PrCd in Pm-3m by DFT-r2SCAN (remark: metallic, and in good metals electrons carry most of the heat) → bulk over shear modulus 2.53, longitudinal sound speed 3.27 km/s, transverse sound speed 1.67 km/s, mean sound speed 1.87 km/s, Debye temperature 181 K, minimum lattice thermal conductivity 0.39 W/(m K)
Tb2Pd2Pb in P4/mbm by DFT-r2SCAN (remark: metallic, and in good metals electrons carry most of the heat) → bulk over shear modulus 2.81, longitudinal sound speed 3.51 km/s, transverse sound speed 1.72 km/s, mean sound speed 1.93 km/s, Debye temperature 204 K, minimum lattice thermal conductivity 0.49 W/(m K)
TiPt6Ga in P4/mmm by DFT-r2SCAN (remark: metallic, and in good metals electrons carry most of the heat) → bulk over shear modulus 2.71, longitudinal sound speed 4.54 km/s, transverse sound speed 2.26 km/s, mean sound speed 2.53 km/s, Debye temperature 306 K, minimum lattice thermal conductivity 0.83 W/(m K)
BaNiIr$_{2}$ in R3m, rhombohedral by DFT-r2SCAN (remark: metallic, and in good metals electrons carry most of the heat) → bulk over shear modulus 2.78, longitudinal sound speed 3.77 km/s, transverse sound speed 1.86 km/s, mean sound speed 2.09 km/s, Debye temperature 220 K, minimum lattice thermal conductivity 0.52 W/(m K)
Sc$_{6}$SbAs$_{3}$P$_{2}$ in C2/m, monoclinic by DFT-r2SCAN (remark: metallic, and in good metals electrons carry most of the heat) → bulk over shear modulus 1.56, longitudinal sound speed 6.08 km/s, transverse sound speed 3.58 km/s, mean sound speed 3.96 km/s, Debye temperature 430 K, minimum lattice thermal conductivity 0.98 W/(m K)
La2Sc2CSb2 in I4/mmm by DFT-r2SCAN (remark: metallic, and in good metals electrons carry most of the heat) → bulk over shear modulus 1.66, longitudinal sound speed 4.75 km/s, transverse sound speed 2.75 km/s, mean sound speed 3.05 km/s, Debye temperature 311 K, minimum lattice thermal conductivity 0.67 W/(m K)
Li$_{2}$MnO$_{2}$ in P-3m1, trigonal by r2SCAN+U → bulk over shear modulus 1.79, longitudinal sound speed 7.42 km/s, transverse sound speed 4.20 km/s, mean sound speed 4.67 km/s, Debye temperature 664 K, minimum lattice thermal conductivity 2.0 W/(m K)
Y$_{3}$AuO$_{6}$ in P-1, triclinic by DFT-r2SCAN → bulk over shear modulus 2.22, longitudinal sound speed 5.99 km/s, transverse sound speed 3.18 km/s, mean sound speed 3.55 km/s, Debye temperature 443 K, minimum lattice thermal conductivity 1.2 W/(m K)
β-LiUO$_{2}$(AsO$_{4}$) by DFT-r2SCAN → bulk over shear modulus 2.15, longitudinal sound speed 3.88 km/s, transverse sound speed 2.08 km/s, mean sound speed 2.32 km/s, Debye temperature 284 K, minimum lattice thermal conductivity 0.75 W/(m K)
Mn$_{2}$(SO$_{4}$)$_{3}$ in P2$_{1}$/c, monoclinic by r2SCAN+U → bulk over shear modulus 1.71, longitudinal sound speed 5.67 km/s, transverse sound speed 3.25 km/s, mean sound speed 3.61 km/s, Debye temperature 468 K, minimum lattice thermal conductivity 1.3 W/(m K)
Sr$_{2}$Ag$_{4}$ZnGa$_{3}$ in P-4m2, tetragonal by DFT-r2SCAN (remark: metallic, and in good metals electrons carry most of the heat) → bulk over shear modulus 3.66, longitudinal sound speed 3.52 km/s, transverse sound speed 1.57 km/s, mean sound speed 1.78 km/s, Debye temperature 189 K, minimum lattice thermal conductivity 0.48 W/(m K)
double perovskite Sr$_{2}$YTaO$_{6}$ by DFT-r2SCAN → bulk over shear modulus 1.88, longitudinal sound speed 6.34 km/s, transverse sound speed 3.54 km/s, mean sound speed 3.94 km/s, Debye temperature 485 K, minimum lattice thermal conductivity 1.3 W/(m K)
KNaEuNbO$_{5}$ in P4/nmm, tetragonal by DFT-r2SCAN → bulk over shear modulus 2.00, longitudinal sound speed 5.34 km/s, transverse sound speed 2.92 km/s, mean sound speed 3.26 km/s, Debye temperature 396 K, minimum lattice thermal conductivity 1.0 W/(m K)
MoCo$_{5}$ in P-62m, hexagonal by DFT-r2SCAN (remark: metallic, and in good metals electrons carry most of the heat) → bulk over shear modulus 2.39, longitudinal sound speed 6.02 km/s, transverse sound speed 3.12 km/s, mean sound speed 3.49 km/s, Debye temperature 463 K, minimum lattice thermal conductivity 1.4 W/(m K)
GdRuO$_{3}$ in Pnma, orthorhombic by DFT-r2SCAN → bulk over shear modulus 2.72, longitudinal sound speed 5.90 km/s, transverse sound speed 2.93 km/s, mean sound speed 3.29 km/s, Debye temperature 431 K, minimum lattice thermal conductivity 1.3 W/(m K)
EuBr3·6H2O in P2/c by r2SCAN+rVV10 → bulk over shear modulus 2.57, longitudinal sound speed 3.25 km/s, transverse sound speed 1.65 km/s, mean sound speed 1.84 km/s, Debye temperature 239 K, minimum lattice thermal conductivity 0.69 W/(m K)
NdPS in Pnma, orthorhombic by DFT-r2SCAN → bulk over shear modulus 1.62, longitudinal sound speed 5.30 km/s, transverse sound speed 3.08 km/s, mean sound speed 3.42 km/s, Debye temperature 363 K, minimum lattice thermal conductivity 0.81 W/(m K)
ScCu$_{2}$AgGa$_{2}$ in P-3m1, trigonal by DFT-r2SCAN (remark: metallic, and in good metals electrons carry most of the heat) → bulk over shear modulus 2.31, longitudinal sound speed 4.73 km/s, transverse sound speed 2.48 km/s, mean sound speed 2.77 km/s, Debye temperature 331 K, minimum lattice thermal conductivity 0.87 W/(m K)
YTi$_{2}$Sn in Cmcm, orthorhombic by DFT-r2SCAN (remark: metallic, and in good metals electrons carry most of the heat) → bulk over shear modulus 1.65, longitudinal sound speed 5.29 km/s, transverse sound speed 3.06 km/s, mean sound speed 3.40 km/s, Debye temperature 359 K, minimum lattice thermal conductivity 0.80 W/(m K)
CuGaSeS in Cc, monoclinic by DFT-r2SCAN → bulk over shear modulus 2.16, longitudinal sound speed 4.97 km/s, transverse sound speed 2.66 km/s, mean sound speed 2.97 km/s, Debye temperature 325 K, minimum lattice thermal conductivity 0.77 W/(m K)
Y$_{4}$PTe$_{2}$S in P2/m, monoclinic by r2SCAN+rVV10 (remark: metallic, and in good metals electrons carry most of the heat) → bulk over shear modulus 1.59, longitudinal sound speed 5.13 km/s, transverse sound speed 3.00 km/s, mean sound speed 3.33 km/s, Debye temperature 338 K, minimum lattice thermal conductivity 0.72 W/(m K)
Ca$_{3}$Au$_{2}$In$_{3}$ in P-62m, hexagonal by DFT-r2SCAN (remark: metallic, and in good metals electrons carry most of the heat) → bulk over shear modulus 2.22, longitudinal sound speed 3.37 km/s, transverse sound speed 1.79 km/s, mean sound speed 2.00 km/s, Debye temperature 203 K, minimum lattice thermal conductivity 0.45 W/(m K)
Ta$_{6}$NbMo$_{5}$ in Cmmm, orthorhombic by DFT-r2SCAN (remark: metallic, and in good metals electrons carry most of the heat) → bulk over shear modulus 3.67, longitudinal sound speed 4.78 km/s, transverse sound speed 2.14 km/s, mean sound speed 2.41 km/s, Debye temperature 280 K, minimum lattice thermal conductivity 0.77 W/(m K)
Hf$_{2}$ZrNi$_{4}$As$_{4}$ in Pm, monoclinic by DFT-r2SCAN (remark: metallic, and in good metals electrons carry most of the heat) → bulk over shear modulus 2.14, longitudinal sound speed 5.06 km/s, transverse sound speed 2.71 km/s, mean sound speed 3.03 km/s, Debye temperature 359 K, minimum lattice thermal conductivity 0.92 W/(m K)